* Re at the Σ5 (310)[001] symmetric tilt grain boundary in bcc Mo, one solute atom per 0.78 nm²: DFT (PBEsol) (remark: the same calculation in r2SCAN missed its lab check) ΔE_seg for the most stable segregation site, bulk Mo substitutional reference (negative = attractive) -0.17 eV